Computed values

At the r2SCAN level, a periodically ordered alloy containing 1 Al_Mo per 16 Mo lattice sites in molybdenum (Im-3m, no. 229) (neutral Mo15Al cell of symmetry Pm-3m, in tension along [100], other stresses relaxed) shows a length of the most stretched Mo–Mo bond at 0% tensile strain of 3.170 angstrom, a length of the most stretched Mo–Mo bond at 1% tensile strain of 3.204 angstrom, a length of the most stretched Mo–Mo bond at 2.5% tensile strain of 3.256 angstrom, a length of the most stretched Mo–Mo bond at 5% tensile strain of 3.343 angstrom, a length of the most stretched Mo–Mo bond at 7.5% tensile strain of 3.429 angstrom and a length of the most stretched Mo–Mo bond at 10% tensile strain of 3.514 angstrom. At the HSE06 level, interstitial H near the Si(001)/Si3N4 interface (1.5 Å into the amorphous Si3N4 from interface 2, bonded to 1 N at charge +1, bonded to 1 Si at charge -1) (remark: one site in one model; one charge is only metastable; the H stays a proton, with its electrons on the stack's own atoms; this method missed its lab check; includes rebonding) shows an energy level above the valence band of silicon for a vertical change of charge state from 0 to +1 of -0.07 eV, a Franck-Condon shift in the final state of the 0 → +1 charge transition of 2.06 eV and a ΔQ between the relaxed geometries of charge states +1 and 0 of 7.2 amu^½ Å.